We ran DFT-PBEsol on a (101) slab of barium nickel gold phosphide BaNiAuP [P4/nmm, #129] (11.0 Å thick film) and found that its work function is 3.12 eV.
When a (0001) slab of intermetallic Sc$_{4}$Rh$_{2}$Ga [R-3m, #166] (21.8 Å thick film) is calculated with DFT-PBEsol, the work function is 2.82 eV.
When the (10-10) surface of Zr6GeBi2 [P-62m] (19.8 Å film) is calculated with DFT-HSE06, the work function is 3.75 eV.
When the (001) surface of YbNi4As2 [P42/mnm] (7.4 Å film) is calculated with DFT-PBEsol, the work function is 4.32 eV.
When a (0001) thin film of titanium bismuth nitride Ti$_{6}$Bi$_{2}$N (film thickness ~14 Å, plane indexed on the ordered lattice) is calculated with DFT-PBEsol, the work function is 4.00 eV.
We ran mBEEF on a freestanding sheet of tantalum tin sulfide TaSnS$_{4}$ [C2/m, #12] (5-layer stack) (remark: doubtful) and found that its work function is 6.03 eV.
When a (10-10) slab of niobium vanadium carbide Nb$_{4}$V$_{2}$C$_{3}$ [P31m, #157] (13.7 Å thick film) is calculated with DFT-PBEsol, the work function is 3.51 eV.
We ran DFT-r2SCAN on a (100) slab of HfGe$_{2}$BiO$_{8}$ [I-4m2, #119] (3.4 Å thick film) (remark: doubtful) and found that its work function is 7.26 eV.
When a (100) slab of intermetallic Zr$_{3}$FeCu [C2/m, #12] (11.8 Å thick film) is calculated with r²SCAN+rVV10, the work function is 2.94 eV.
We ran rev-vdW-DF2 on the (110) surface of PtAgCu2 [P4/mmm] (7.9 Å film) and found that its work function is 5.10 eV.
When a freestanding sheet of chromium palladium telluride Cr$_{2}$PdTe$_{6}$ [P-31m, #162] (layer count 1) is calculated with PBEsol+SOC, the work function is 4.95 eV.
We ran DFT-r2SCAN on a (110) slab of intermetallic ZrPd$_{2}$Ag [P4/mmm, #123] (9.7 Å thick film) and found that its work function is 4.30 eV.